Calculated properties

- intermetallic Cr4Pd (Fmmm): PBEsol density of states within about 0.2 eV of the Fermi level 1.029 states/eV per atom
- HfTaSi2 (P4/mmm): HSE06 density of states within about 0.2 eV of the Fermi level 0.512 states/eV per atom, mean Fermi velocity 5.560 10⁵ m/s
- lead niobium oxide (Pb2NbO4) (I4/mmm): SCAN+rVV10 density of states within about 0.2 eV of the Fermi level 0.383 states/eV per atom
- scandium copper silicide (ScCuSi) (P63/mmc): PBEsol density of states within about 0.2 eV of the Fermi level 0.470 states/eV per atom, shear modulus (Hill average) 73.27 GPa, Young's modulus (Hill average) 181.3 GPa, elastic constant C11 260.1 GPa, elastic constant C12 82.14 GPa, elastic constant C13 74.72 GPa
- yttrium osmium germanide (YOsGe3) (I4mm): PBEsol density of states within about 0.2 eV of the Fermi level 0.346 states/eV per atom
- ScMo5 (C2/m), at 3 GPa: HSE06 density of states within about 0.2 eV of the Fermi level 0.539 states/eV per atom
- L12 Ni3Ge (Pm-3m), +1.6% uniaxial strain along [111], other dimensions held: PBEsol density of states within about 0.2 eV of the Fermi level 0.603 states/eV per atom, mean Fermi velocity 1.430 10⁵ m/s, energy relative to the unstrained cell 3.212 meV/atom, uniaxial stress, positive in tension 5.700 GPa
- molybdenum ruthenium silicide (MoRu2Si) (P4/mmm): r²SCAN density of states within about 0.2 eV of the Fermi level 0.539 states/eV per atom, mean Fermi velocity 5.544 10⁵ m/s, Drude plasma energy (mean over directions) 6.298 eV, Drude plasma energy (in the basal plane) 7.107 eV, Drude plasma energy (along c) 4.239 eV, resistivity times mean free path, ρλ (mean over directions) 8.401 10⁻¹⁶ Ω m²
- LaO2 (I4/mmm), on the lattice of LaN2: PBEsol density of states within about 0.2 eV of the Fermi level 0.266 states/eV per atom, mean Fermi velocity 7.554 10⁵ m/s, Drude plasma energy (mean over directions) 5.440 eV, Drude plasma energy (in the basal plane) 0.782 eV, Drude plasma energy (along c) 9.357 eV, resistivity times mean free path, ρλ (mean over directions) 13.15 10⁻¹⁶ Ω m²
- intermetallic MgRh5 (P-62m), on the lattice of MgCu5: r²SCAN+D3(BJ) density of states within about 0.2 eV of the Fermi level 0.776 states/eV per atom
- intermetallic NbAg4 (I4/m), -1% biaxial strain in the (001) plane: r²SCAN density of states within about 0.2 eV of the Fermi level 0.864 states/eV per atom, energy relative to the unstrained cell 0.976 meV/atom, mean in-plane stress, positive in tension -1.083 GPa
- Cd1 Cu2 Ge1 Se1 Te3 (Cm): SG4 density of states within about 0.2 eV of the Fermi level 0.048 states/eV per atom